Simulation summary

According to DFT (PBEsol), HfIrRh₂ in P4/mmm has an energy of formation of -0.7 eV/atom.
At the DFT (PBEsol) level, SrSnSSe in P4/mmm shows an energy of formation of -1.3 eV/atom.
At the HSE06 hybrid DFT level, Ac₄Se₃STe₂ in Cm shows a calculated smallest direct gap of 3.036 eV.
According to HSE06 hybrid DFT, CaNiSn₃ in I4mm has a density of states within about 0.2 eV of the Fermi level of 0.271 states/eV per atom.
According to MACE-MPA-0 (machine-learned potential), Ba₂MgAu in Amm2 has a lowest optical phonon at the zone centre (negative if imaginary) of 45.62 cm⁻¹.
At the r2SCAN meta-GGA level, ordered Ta₂.₅Nb₀.₅C₂ in P4/m (at 6 gigapascals) (remark: without LO-TO splitting) shows a top optical phonon of 578 cm-1.
At the r²SCAN+D3(BJ) level, In₂Sc₃P₅ in C2/m shows a density of states within about 0.4 eV of the Fermi level of 0.171 states/eV per atom.
At the r2SCAN meta-GGA level, WTa₂V₃C₃ in P3m1 shows a phonon-limited resistivity at 300 K of 25 μΩ cm.
At the HSEsol level, Hf₂SnPtTe₈ in P3m1 shows a calculated band gap of 0.0 eV.
At the r²SCAN+SOC level, ordered NbAs₀.₂₅P₀.₇₅ in C2 (+1.5% (001) biaxial strain, out-of-plane dimension fixed) shows a density of states within about 0.2 eV of the Fermi level of 0.119 states/eV per atom.
According to DFT-LDA, HfZr₂SiC₄ in P3m1 (-1.5% (112̄0) biaxial strain) has a volume of 14 Å³/atom.
At the PET-OMat-S (machine-learned potential) level, AlNbO₄ (aluminum niobate) in F4̄3m (remark: without LO-TO splitting) shows a top optical phonon of 1015 cm-1.
At the r2SCAN meta-GGA level, Sr₂IrNiO₆ in I4/m shows a lowest optical phonon at the zone centre (negative if imaginary) of 34.75 cm⁻¹.
At the TASK level, Ge₂Sn₃S₇Se₃ in P3m1 shows a calculated smallest direct gap of 1.275 eV.
At the r2SCAN meta-GGA level, InAsO₄ (indium arsenate) in Cmmm shows a density of 6.387 g/cm³, a mean distance to the nearest neighbour of 1.875 Å, a lattice constant a of 6.422 Å, a lattice constant b of 6.813 Å, a lattice constant c of 3.016 Å and a mean distance from the In site to its 6 nearest neighbours of 2.126 Å.
According to HSE06 hybrid DFT, B19 WIr (+1.6% (001) biaxial strain) has a calculated band gap of 0.0 eV.
At the DFT-LDA level, ordered Mg₀.₈Hg₀.₂O in I4/m shows a mean electron mass of 0.29 m_e.
At the DFT-LDA level, ZrS2Br2 in C2/m (+1% biaxial strain in the (001) plane) shows an energy relative to the unstrained cell of 1.356 meV/atom and a mean in-plane stress, positive in tension of 0.880 GPa.
At the r²SCAN+D3(BJ) level, Nb₂SnS₂Se₄ in P3m1 shows an energy of formation of -0.8 eV/atom.
At the DFT (PBEsol) level, MgY₄Se₇ in Cm (uniaxial strain ε = +1% along [010]) shows a longest distance from Mg to its first shell of neighbours of 2.763 Å and a mean transverse strain of -0.265 %.
At the DFT (PBEsol) level, Rb₂LiIrBr₆ in P3̄m1 shows a bulk modulus of 12 GPa.
According to TASK, CaBiS₂Br in C2/m has a hole mass (harmonic mean over directions) of 2.179 m_e.
According to GFN1-xTB (tight binding), WNbS₄ in P6̄m2 (remark: without LO-TO splitting) has a top optical phonon of 434 cm-1.
According to rVV10, Eu2CuZn in R3m has a transverse speed of sound in a polycrystal of 1.226 km/s and an elastic Debye temperature of 134.6 K.